First-principles data

- tetragonal SnEuCl4 in P4/mmm, no. 123: LDA attenuation length at a wavelength of 30.4 nm from time-dependent DFT 41.8 nm, attenuation length at a wavelength of 58.4 nm from time-dependent DFT 16.5 nm, TDDFT reflectance at 30.4 nm 0.41 %, TDDFT reflectance at 58.4 nm 2.8 %, 1/e absorption depth at 30.4 nm normalised to that at 58.4 nm 2.5
- trigonal Ru2H in P-31m, no. 162: LDA attenuation length at a wavelength of 30.4 nm from time-dependent DFT 21.5 nm, attenuation length at a wavelength of 58.4 nm from time-dependent DFT 4.0 nm, TDDFT reflectance at 30.4 nm 0.87 %, TDDFT reflectance at 58.4 nm 32.1 %
- rhombohedral Si2B3P3 in R3m, no. 160: LDA attenuation length at a wavelength of 30.4 nm from time-dependent DFT 127.2 nm, attenuation length at a wavelength of 58.4 nm from time-dependent DFT 18.8 nm, TDDFT reflectance at 30.4 nm 0.41 %, TDDFT reflectance at 58.4 nm 23.2 %, 1/e absorption depth at 30.4 nm normalised to that at 58.4 nm 6.8
- tetragonal LiAlS2 (lithium aluminum disulfide) in I-42d, no. 122: LDA attenuation length at a wavelength of 30.4 nm from time-dependent DFT 421.0 nm, attenuation length at a wavelength of 58.4 nm from time-dependent DFT 26.6 nm, TDDFT reflectance at 30.4 nm 0.15 %, TDDFT reflectance at 58.4 nm 5.8 %, 1/e absorption depth at 30.4 nm normalised to that at 58.4 nm 15.8